crystal, space group, method, remark, formation energy [eV per atom]
SrNiSn2Ge, I4mm, optB88-vdW, doubtful: it includes the strain energy of another functional's geometry, -0.47
Zr2CoPtCu2Sn2, P-4m2, GGA-PBEsol, -, -0.47
PbGeBr4, P2/m, HSE, doubtful: it includes the strain energy of another functional's geometry, -0.81
SbAs3Te6, P21/m, optPBE-vdW, doubtful: it includes the strain energy of another functional's geometry, 0.00
ScPd6Te, P4/mmm, r²SCAN, -, -0.54
ordered SrZnIn0.5Ga2.5, C2, GGA-PBEsol, -, -0.40
Pt4Ni3Ga, I4/mmm, LDA, doubtful: it includes the strain energy of another functional's geometry, -0.25
SbNi8CuSn2, P3m1, PET-OMat-S (machine-learned potential), -, -0.10
La2Zn5Al3, P-4m2, LDA, doubtful: it includes the strain energy of another functional's geometry, -0.36
Co3B, I-42m, MACE-MPA-0 (machine-learned potential), -, -0.16
RbZn2I5, C2, SevenNet-l3i5 (machine-learned potential), -, -0.95
Sn2Ge9Si5, R3m, PET-OMat-S (machine-learned potential), -, 0.07
ScAgSnS4, Imma, AM05, doubtful: it includes the strain energy of another functional's geometry, -0.93
LaRuPtSi2, P4/nmm, r2SCAN+rVV10, -, -1.07
RhPt5Ni4, P4/mmm, r²SCAN, -, -0.11
Ag4AuIn3, P2/m, WC, doubtful: it includes the strain energy of another functional's geometry, -0.04
ordered Mg0.4Hg0.2Zn0.4Te, I-4m2, r²SCAN, -, -0.67
Sc2Au, I4/mmm, HSE, doubtful: it includes the strain energy of another functional's geometry, -0.53
PbBi2HfO6, R3, SCAN, -, -1.96
LuFeZn4, F-43m, rMS-RPBEl, -, -0.14
ordered Ta0.4Nb0.6, I4/mmm, LDA, -, 0.00
CrRh2, I4/mmm, r²SCAN, -, 0.01
Ti2Ta3Si4, P21/c, optB88-vdW, doubtful: it includes the strain energy of another functional's geometry, -0.57
BaYLiSe3, P21/m, HSE, -, -2.06
ZrScB4, P6/mmm, RPA@r2SCAN, -, -0.97
Hg3Pb4S3Se4, R3m, r²SCAN, doubtful: it includes the strain energy of another functional's geometry, -0.39
CoPtCuAl5, P4mm, SCAN, doubtful: it includes the strain energy of another functional's geometry, -0.55
KIn3P2Te2, P-4m2, N12, -, -0.31
HfRu4Zn2Ge, P4/mmm, WC, -, -0.35
PtRuNiSi3, Pm, HSE, doubtful: it includes the strain energy of another functional's geometry, -0.64
YTi2Al4, I4/mmm, GGA-PBEsol, -, -0.43
RbTlSc2S4, P-6m2, TM, -, -1.67